DFT-r2SCAN gives tetragonal Ag1 As1 Te2 Tl2 (space group I-4m2, #119) a formation energy per atom of -0.09 eV atom⁻¹.

DFT-PBEsol gives monoclinic AgCNS (+3% shear strain between [010] and [100]) a static k value of 13.0.

DFT-r2SCAN predicts that Ti$_{3}$Ge (space group Pm$\bar{3}$n, #223) has a density of states within about 0.2 eV of the Fermi energy of 1.429 states/eV per atom.

revTPSS predicts that Na3VH6 (space group R-3) (on the lattice of Na3CrH6) has a net magnetization of 0.20 μB/atom.

vdW-DF-C09 gives BaGa4Ge3 (space group P4/mmm) an atomic volume of 22.1 Å³/atom.

DFT-HSE06 predicts that beta-silicon nitride has a cell length a of 7.599 Å, a lattice parameter c of 2.903 Å, a mass density of 3.209 g/cm^3, a ⟨d$_{NN}$⟩ of 1.730 Å, a shortest Si–X distance (X in the first shell) of 1.728 Å and a first-shell Si bond distance (max.) of 1.734 Å. In experiments on it, a = 7.59, c = 2.9 Å (β) and the density is 3.2 g/cm³ (β, whisker).

PET-MAD-S 1.6 (machine-learned potential) predicts that Cu$_{8}$PtNi (space group P4/m, #83) (+0.8% biaxial strain in the (001) plane) has a strain energy of 0.730 meV per atom and an average in-plane stress (tensile positive) of 1.198 GPa.

DD-r2SCANH gives InFrO$_{2}$ (space group I$\bar{4}$2d, #122) a theoretical E$_{g}$ (direct) of 4.288 eV.

MACE-MPA-0 (machine-learned potential) gives In$_{2}$CuAgAu$_{2}$ (space group C2, #5) an atomic volume of 19.2 Å³/atom.

DD-r2SCANH predicts that Cd$_{2}$MgS$_{3}$ (space group I$\bar{4}$m2, #119) (+1% uniaxial strain along [001]) has a theoretical band gap E$_{g}$ of 3.28 eV.

r2SCAN+rVV10 predicts that AgCu$_{3}$Ba$_{2}$O$_{4}$ (space group C2/m, #12) (-1% uniaxial strain along [010]) has a theoretical E$_{g}$ (direct) of 1.873 eV.

LAK gives TiPd2In (space group Fm-3m) a density of states within about 0.2 eV of the Fermi energy of 0.826 states/eV per atom and an average electron speed at the Fermi level of 3.300 10⁵ m/s.

DFT-HSE06 predicts that Ba2SrMn2O8 (space group R-3m) has a theoretical band gap E$_{g}$ of 3.40 eV.

DFT-PBEsol gives In4Ga2P3As3 (space group P3m1) (at 2 GPa) a lowest q = 0 optical phonon frequency ν$_{opt}$ (minus sign if imaginary) of 29.30 cm^-1.

PET-MAD-S 1.6 (machine-learned potential) gives Sc$_{4}$PTe$_{4}$ (space group C2/m, #12) (remark: without LO-TO splitting) a highest optical phonon frequency at Γ of 295 cm^-1.

CAM-B3LYP predicts that ordered MgS$_{0.5}$Te$_{0.5}$ (space group P3m1, #156) (+1.5% biaxial strain in the (0001) plane) (remark: without LO-TO splitting) has a highest optical phonon frequency at Γ of 342 cm^-1.